MnCoPd3Ni3 [No. 115], +1% biaxial strain in the (001) plane, other dimensions held by GGA-PBEsol -> computed band gap 0.00 eV